First-principles data

Q: What does RPBE//r²SCAN+rVV10 give for the ligand transfer F* + HCOOH → HCOO* + HF, which hands HCOO to a top Ga atom (originally bonded to 5 F) on GaF3(01-12), fivefold site (2.01 nm² cell) (remark: r2SCAN+rVV10 missed its lab check on barriers; a lower path may exist)?
A: The activation barrier (from the adsorbed state) is 1.34 eV, the transition-state energy (relative to the separated reactants) is 0.44 eV, the reverse barrier (from the adsorbed products) is 1.60 eV and the overall barrier (largest rise from any state to a later one, desorption included) is 1.34 eV.

Q: What does r²SCAN-D4/SMD//B3LYP-D4 give for the aqueous cleavage of the Si-Si bond of Si(OSiH3)2(SiH3)-SiH3 (a cluster model of silicon under its native oxide) by F⁻ (3 further explicit waters, etchant at 1 mol/L, associative path) (remark: this method missed its lab check)?
A: The Gibbs energy of the third transition state relative to the separated reactants (Si-O forms, 25 °C) is 57.8 kJ/mol and the Gibbs energy of the third intermediate relative to the separated reactants (with the bond broken and a new group on the center, 25 °C) is 51.0 kJ/mol.

Q: What does r²SCAN+rVV10 give for the reaction GeCl3* + H* → GeCl2* + HCl(g) (elimination from an adsorbed fragment; the group's Cl leaves with the other site's H) at neighbouring atoms of two dimers in one row (Ge-GeCl3 and Ge-H) on 2×1-reconstructed Si(001) with all other surface sites terminated by H (2.36 nm² cell) (remark: its k-points omit Γ, so the gap may be too wide)?
A: The highest occupied level of the slab (before the step, relative to vacuum) is -5.71 eV and the lowest unoccupied level of the slab (before the step, relative to vacuum) is -3.72 eV.

Q: What does DFT (PBEsol) give for As_O in wurtzite beryllium oxide [P63mc] (neutral, 1 unpaired electron) (remark: its small supercell probably lowers the symmetry; from a small supercell, whose images affect the defect strongly; rough, as an atom is too loosely held to be harmonic)?
A: The on-site force constant of As (softest direction) is 14.9 eV/Å², the on-site force constant of As (intermediate direction) is 24.6 eV/Å² and the on-site force constant of As (stiffest direction) is 25.8 eV/Å².

Q: What does LAK on r²SCAN geometries give for a Ga atom (bonded to 4 O; 2.74 Å from the defect) at interstitial H (charge -1; as a hydroxyl; nearest metals Zn at 2.5 Å, Zn at 2.6 Å, Ga at 2.7 Å, In at 2.9 Å and Zn at 3.0 Å) in amorphous In-Ga-Zn oxide (In:Ga:Zn = 1:1:2) (remark: such values missed their lab check; a learned potential made the glass; metals trap two of the electrons, and in HSE06 such forms are almost never as stable as charge +1; includes a lasting rearrangement of the glass)?
A: The quadrupole coupling C_Q of ⁷¹Ga is -7.9 MHz.

Q: What does DFT (r2SCAN) give for Si on Hf's site next to Ta on Hf's site in monoclinic HfO2 [P21/c] (in its lowest form at each charge) (remark: not checked against measurements)?
A: The transition level above valence band (0/-1) is 4.09 eV, the pressure coefficient of the transition level's height above the valence band (0/-1) is 37 meV/GPa and the pressure coefficient of the transition level's depth below the conduction band (0/-1) is -32 meV/GPa.

Task: estimate the DD-r²SCAN result for the O_F-F_i complex in fluorite calcium fluoride (in its lowest form at each charge) (remark: the spin is unsure; not checked against measurements).
Answer: lowest principal value of the elastic dipole (positive if it expands the crystal) (charge 0) 2.7 eV, middle principal value of the elastic dipole (positive if it expands the crystal) (charge 0) 6.0 eV and highest principal value of the elastic dipole (positive if it expands the crystal) (charge 0) 6.0 eV

Task: estimate the RPBE on rescaled rev-vdW-DF2 geometries result for F_i beneath the ferromagnetic Co(0001) surface (2.1 F atoms/nm², most stable site 2.15 to 4.3 Å deep) (remark: the same calculation in rev-vdW-DF2 missed its lab check on pure metals).
Answer: absorption energy (F taken from gaseous HF minus ½ H2, negative if exothermic) 4.18 eV and energy relative to F on the surface 4.52 eV

Task: estimate the DFT (PBEsol) result for zinc blende Zn0.67Mg0.33O with uncompensated vacancies on 4.17% of the O sites (stress-free, one quasi-random Zn32Mg16O46 cell) (remark: not checked against measurements).
Answer: energy relative to the wurtzite phase 25.2 meV per formula unit

Task: estimate the hybrid DFT (HSE06) result for interstitial O near the interface of SiO2 on 4H-SiC(11-20) (0.0 Å into the amorphous SiO2 from interface 1, bonded to 3 Si at charge +2, bonded to 2 Si at charge -2, Fermi level at the VBM of 4H-SiC, against O2 molecules) (remark: one site in one model; the defect moves or rebonds away from this site; not checked against measurements).
Answer: formation energy (charge -1) 2.66 eV and formation energy (charge -2) 4.59 eV

Task: estimate the CCSD(T) with measured sublimation enthalpies and rev-vdW-DF2's formation energy of the solid result for the reaction Ni(dmap)2(g) + 2 SiH3N(CH3)2(g) → NiSi2(s) + Hdmap(g) + CH3N(CH3)CH2C(CH3)O(g) + 2 HN(CH3)2(g) + 2 H2(g) (Hdmap: 1-dimethylamino-2-propanol, dmap: 1-dimethylamino-2-propoxide).
Answer: reaction enthalpy at 298 K -0.23 eV

Task: estimate the RPBE result for V_Mo on the Si-terminated C11b MoSi2(112) surface (top atoms shifted to the lowest form found in the cut's own cell) (remark: the same calculation in r2SCAN missed its lab check on pure metals' adatoms; its lowest form is Si vacancy plus Mo vacancy plus Si adatom; a lower path may exist; a lower form of the defect may exist; may depend on the cell's size; may not be converged with the cell's size; this form of the face wouldn't be stable in equilibrium).
Answer: migration barrier (along [11-1]) 4.13 eV, activation energy of diffusion, formation plus migration (along [11-1], stoichiometric crystal at 300 °C) 5.36 eV and migration barrier counted from the lowest metastable state on its path (along [11-1]) 3.70 eV